Calculated properties

| crystal | case | theory | remark | result |
|---|---|---|---|---|
| P-4m2 InAlP2 with 6.8×10²⁰ Cd atoms/cm³ occupying 6.25% of the Al positions | periodically doped ordered alloy, neutral impurities, r2SCAN cell parameters from before doping, excluding SOC | LAK on r2SCAN geometries | not checked against measurements | number of free holes per dopant 1 |
| Cd-substituted AlP (F-43m, Al-site dopant fraction 6.25%, dopant concentration 1.5×10²¹ cm⁻³) | periodically repeated neutral dopants, lattice constants fixed at the undoped r2SCAN values, no SOC | HSE06 on r2SCAN geometries | not checked against measurements | number of free holes per dopant 1; computed band gap of the undoped host 2.284 eV |
| magnesium-doped c-BN (F-43m) (Mg on 6.25% of B sites, 5.3×10²¹ Mg atoms per cm³) | periodically repeated neutral dopants, lattice constants fixed at the undoped r2SCAN values, no SOC | TASK on r2SCAN geometries | not checked against measurements | number of free holes per dopant 1 |
| InAs (F-43m) with Mn on 3.12% of the In sites (5.6×10²⁰ cm⁻³) | periodic array of neutral dopants, at the undoped r2SCAN+rVV10 lattice, no spin-orbit coupling | r2SCAN | not checked against measurements; one dopant per cell can't show mixed charge states | number of free holes per dopant 1 |
| bulk ZnSe (F-43m) in which 1.56% of the zinc sites are occupied by lithium (impurity density 3.4×10²⁰ cm⁻³) | periodically repeated neutral dopants, lattice constants fixed at the undoped r2SCAN values, no SOC | TASK on r2SCAN geometries | not checked against measurements | number of free holes per dopant 1 |
| InAlP2 (P-4m2) with Zn on 3.12% of the Al sites (3.4×10²⁰ cm⁻³) | ordered alloy, periodic array of neutral dopants, at the undoped r2SCAN lattice, no spin-orbit coupling | r2SCAN | not checked against measurements | number of free holes per dopant 1 |
| bulk ZnTe (F-43m) in which 1.56% of the tellurium sites are occupied by nitrogen (impurity density 2.8×10²⁰ cm⁻³) | periodically repeated neutral impurity, at the pure host's r2SCAN+rVV10 lattice constants, SOC not included | TASK on r2SCAN geometries | not checked against measurements | number of free holes per dopant 1 |
| Cd-substituted AlAs (F-43m, Al-site dopant fraction 6.25%, dopant concentration 1.4×10²¹ cm⁻³) | periodically repeated neutral dopants, lattice constants fixed at the undoped r2SCAN values, no SOC | HSE06 on r2SCAN geometries | not checked against measurements | number of free holes per dopant 1; computed band gap of the undoped host 2.085 eV |